Computed values

The point defect Ag_i in zirconium(IV) carbide (space group Fm-3m) was studied in optB86b-vdW on r2SCAN geometries (remark: not checked against measurements; it pushes an atom of C off its site), where its solution energy (against bulk Ag) equals 7.13 eV. Within r2SCAN ΔSCF on HSE06 geometries, an O atom (bonded to 2 Si at 1.62 to 1.64 Å with an angle of 167°; 3.8 Å from the defect's centre; 1.1 Å into the amorphous SiO2 from the interface) at a Si dangling bond (backed by three Si, a model of the Pb1 centre) with added Br (charge 0; at the interface) in a stack of SiO2 film on the Si(001) substrate (remark: atoms' shifts narrowly missed their lab check; one small model of the interface) is found to have a core-level O 1s binding-energy shift (relative to the mean line inside the amorphous SiO2 without the defect) of -0.70 eV. Within r2SCAN+rVV10, a single Co adatom on α-cristobalite SiO2(101) with 2.4 OSiMe3 and 2.4 OH per nm² (unreacted with the surface) (remark: this method missed its lab check; may include a change of the surface itself; an atom lies within the surface) is found to have a binding energy against the free atom (positive if bound) of 0.80 eV. The reaction Cu(CNCH3)* + CNCH3(g) → Cu(CNCH3)2* at a top Cu atom (originally bonded to 4 Cl) on (001)-oriented CuCl2 surface (1.67 nm² surface cell) was studied in r2SCAN+rVV10 (remark: not checked against measurements; a lower magnetic state may exist; a state may be metastable; a structure isn't fully relaxed; another spin state is close in energy; includes a change of distant moments; its electronic state is in doubt), where its reaction energy of the ligand's uptake equals -0.74 eV. Within r2SCAN, wurtzite GaN with substitutional Ca on 18.8% of cations, charge-compensated by N vacancies on 6.25% of the N sublattice (σ = 0, single SQS configuration, Ga39Ca9N45) (remark: the same calculation in r2SCAN+rVV10 missed its lab check) is found to have an optical permittivity perpendicular to c of 6.04 and an optical permittivity along c of 6.12. Within r2SCAN, an O atom (bonded to 3 Ga; 3.08 Å from the defect) at an O vacancy (charge +2; the missing O was bonded to 2 Ga and 1 Zn; nearest metals Zn at 1.8 Å, Ga at 2.1 Å, Ga at 2.6 Å, Zn at 3.0 Å and Ga at 3.3 Å) in non-crystalline Ga-Zn oxide of metal composition Ga:Zn = 2:1 (remark: not checked against measurements; a learned potential made the glass; without the cell's charged background, about 0.2 eV higher per unit of positive charge; with the core hole its sign may differ) is found to have an initial-state O 1s binding-energy shift (relative to its element's mean in the defect-free film) of 0.26 eV and an initial-state O 1s binding-energy shift (relative to the same atom without the defect) of -0.06 eV. An O atom (bonded to 3 In; 3.56 Å from the defect) at interstitial H (charge -1; as a hydroxyl; nearest metals Zn at 2.5 Å, Zn at 2.6 Å, Zn at 2.6 Å, Zn at 2.6 Å and In at 2.7 Å) in amorphous In-Ga-Zn oxide (In:Ga:Zn = 1:1:2) was studied in r2SCAN (remark: not checked against measurements; a learned potential made the glass; it may ionize in a larger cell; metals trap two of the electrons, and in HSE06 such forms are almost never as stable as charge +1; includes a lasting rearrangement of the glass; without the cell's charged background, about 0.2 eV higher per unit of positive charge; with the core hole its sign may differ), where its initial-state O 1s binding-energy shift (relative to its element's mean in the defect-free film) equals -0.35 eV and its initial-state O 1s binding-energy shift (relative to the same atom without the defect) equals -0.24 eV. B on C's site next to S on C's site in C (space group Fd-3m) (charge 0, spin 1/2, about Cs symmetry, nucleus: S with 3 C at 1.70 to 1.76 Å and 1 B at 1.72 Å, part of the defect and with the most spin) was studied in HSE06 (remark: the sign means little, as η is near 1), where its quadrupole coupling eQVzz/h of ³³S equals 16.9 MHz and its field-gradient asymmetry η equals 0.96. Pd adatom on clean anatase-TiO2(101), single-adatom limit was studied in r2SCAN+rVV10, where its distance to the nearest O atom (at its lowest site) equals 2.07 Å, its height above the clean surface's outermost atom (at its lowest site) equals 0.35 Å, its Bader charge (at its lowest site) equals 0.22 e and its magnitude of its Hirshfeld spin moment (at its lowest site) equals 0.00 μB. Within HSE06 on r2SCAN geometries, Be-doped 3C-SiC (F-43m) with 3.12% of the C sites substituted (1.5×10²¹ cm⁻³) (periodic dopant array, charge state q = 0, cell fixed to the undoped r2SCAN lattice, local symmetry -42m, no SOC) (remark: not checked against measurements; another form is close in energy, and other methods may prefer it; the valence band edge is ill-defined) is found to have a theoretical mean energy of the second-lowest minority-spin impurity band in the gap (above the valence band edge) of 1.92 eV, a theoretical bottom of the second-lowest minority-spin impurity band in the gap (above the valence band edge) of 1.75 eV, a theoretical top of the second-lowest minority-spin impurity band in the gap (above the valence band edge) of 2.30 eV, a filling of the second-lowest minority-spin impurity band in the gap of 0.0 %, a share on Be of the second-lowest minority-spin impurity band in the gap of 26 % and a share on Be's neighbors of the second-lowest minority-spin impurity band in the gap of 33 %. Within rev-vdW-DF2, the reaction Ru(dmpd)2* → Ru(dmpd)* + dmpd* on Ru(0001) precovered with 5.0 O per nm² (1.59 nm² cell, dmpd: 2,4-dimethylpentadienyl) (remark: this method missed its lab check on clean surfaces' barriers; the clean surface's value is doubtful; the clean surface was searched harder than the layer; DFT didn't follow the whole path; it binds differently on the clean surface) is found to have an energy of the transition state less that on the clean surface, both relative to the gas of 0.47 eV. Within r2SCAN, an B atom dissolved interstitially in amorphous Zr41Si11N48 (relaxed from the largest voids, site-averaged) (remark: a learned potential made the glass) is found to have a Bader charge of B (at the easiest hop's saddle) of -0.50 e, a Bader volume of B (at the easiest hop's saddle) of 14.1 Å³, a magnetic moment of B (at the easiest hop's saddle) of 0 μB and a distance from B to its nearest atom (at the easiest hop's saddle) of 1.71 Å. the reaction of NH2OH with Si(SiH3)4 in water to give Si(ONH2)(SiH3)3 and SiH4 (in pure water, 1 M undissociated molecules, continuum solvation only) was studied in r2SCAN-D4/SMD//B3LYP-D4 (remark: checked against only a few measurements), where its Gibbs energy of reaction at 25 °C equals -35.8 kJ/mol. Within r2SCAN, an ordered alloy with Sn on 1 of 16 Mo sites in Mo (space group Im-3m) (neutral Mo15Sn cell of symmetry Pm-3m, in tension along [100], other stresses relaxed) is found to have a strain energy (at 15% tensile strain) of 237.0 meV/atom and a strain energy (at 17.5% tensile strain) of 289.1 meV/atom. The etch step (*N)2(*NH)GeF + HCl(g) → (*N)2GeClF···*NH2 (HCl adding across the Ge-N back bond (to *NH); Ge in place of the reacting Si atom) on β-Si3N4(0001) with NH2 and NH coverages of 6.0 and 6.0 nm⁻² (1.50 nm² surface cell) was studied in rev-vdW-DF2//r2SCAN+rVV10 (remark: not checked against measurements; a proton is already shared or passed in the adsorbed state), where its adsorption energy before reaction (negative if bound) equals -1.00 eV. Cr on Si's site in zinc-blende SiGe (space group F-43m) (an ordered alloy, charge -1, spin 3/2, about C3v symmetry, nucleus: Si with 4 Ge at 2.40 Å, 7.85 Å from the atom with the most spin, mean of 6 alike) was studied in HSE06 (remark: may be spin-contaminated), where its net spin on the atom (in its Voronoi cell) equals -0.009 electrons, its net s spin on the atom (in its PAW sphere) equals -0.001 electrons and its net p spin on the atom (in its PAW sphere) equals -0.004 electrons. Within ωB97M-V//ωB97X-D3(BJ), RuH2F3 + SiH4 → RuH3F2 + SiH3F (gas-phase ligand exchange) (remark: not checked against measurements; a species has a lower, rearranged form; a species is a high-lying doublet, not what would really form) is found to have a reaction enthalpy at 298 K of -262.5 kJ/mol, a Gibbs energy of reaction at 100 °C and 1 bar of -269.6 kJ/mol, a Gibbs energy of reaction at 200 °C and 1 bar of -271.7 kJ/mol, a Gibbs energy of reaction at 300 °C and 1 bar of -273.9 kJ/mol and a Gibbs energy of reaction at 400 °C and 1 bar of -276.2 kJ/mol. Within LAK on r2SCAN geometries, an O atom (bonded to 1 In and 2 Ga at 1.85 to 2.10 Å) in amorphous In-Ga-Zn oxide (In:Ga:Zn = 2:3:1) (defect-free, quenched sample 8) (remark: such values missed their lab check; a learned potential made the glass) is found to have a quadrupole coupling C_Q of ¹⁷O of 4.58 MHz. Within transition-state theory on RPBE//r2SCAN+rVV10, the reaction Ga(CH3)3(g) + H* → Ga(CH3)2* + CH4(g) (exchange with a surface group; the two bonds swap partners) at a surface Ge atom on H-passivated Ge(111) (1.25 nm² surface cell) (remark: not checked against measurements) is found to have a log10 of the rate of crossing the barrier in s⁻¹ (from the gas at 1 Torr, per free site, 300 °C) of -12.1, a log10 of the rate of crossing the barrier in s⁻¹ (from the gas at 1 Torr, per free site, 400 °C) of -10.2 and a log10 of the rate of crossing the barrier in s⁻¹ (from the gas at 1 Torr, per free site, 500 °C) of -8.9. Within RPBE//rev-vdW-DF2, N2O* → NO* + N* on EtCp-precovered Rh(111) (1.9 EtCp/nm²) (surface cell area 1.57 nm²) (remark: not checked against measurements) is found to have a reaction energy (each species adsorbed separately) of -1.66 eV. Within r2SCAN, a regular Ge-Si bond near the interface of SiO2 on Ge(001) (0.2 Å into the amorphous SiO2 from interface 2, at a site bonded to 2 Ge + 1 O + 1 Si) (remark: one site in one model; one charge is only metastable; includes a wider rearrangement of the stack; the defect moves or rebonds away from this site; not converged with the cell's size; the same calculation in HSE06 missed its lab check) is found to have a transition level above valence band of Ge (+2/+1) of -0.23 eV. Within r2SCAN, the point defect Sn_Zn in cubic zinc monoselenide (total spin moment of 1 μB in the +1 charge state and 0 μB in the 0 charge state) (remark: such values missed their lab check) is found to have a relaxation energy (charge +1, from the geometry of charge 0) of 0.37 eV, a Huang Rhys factor (charge +1, from the geometry of charge 0) of 19, an effective phonon energy (charge +1, along the +1/0 configuration coordinate) of 18 meV, a relaxation energy (charge 0, from the geometry of charge +1) of 0.38 eV, a Huang Rhys factor (charge 0, from the geometry of charge +1) of 20 and an effective phonon energy (charge 0, along the +1/0 configuration coordinate) of 17 meV. Within RPBE//r2SCAN+rVV10, the reaction Zn* + 2 F* + 2 H(Me2amd)(g) → Zn(Me2amd)2(g) + 2 HF(g) (Me2amd = N,N'-dimethylacetamidinate) at the added Zn atom (originally bonded to 5 F) on ZnF2(110) carrying one additional ZnF2 formula unit (1.65 nm² surface cell) (remark: r2SCAN+rVV10 missed its lab check on which materials etch) is found to have an overall reaction energy per atom removed of 1.05 eV. gaseous SiClBr (name: bromochlorosilylene) was studied in G0W0@ωB97X-D3(BJ)//ωB97X-D3(BJ) (remark: not checked against measurements), where its binding energy of occupied level 7 (counted from the highest, with levels of like energy grouped) equals 24.3 eV and its binding energy of occupied level 8 (counted from the highest, with levels of like energy grouped) equals 25.8 eV.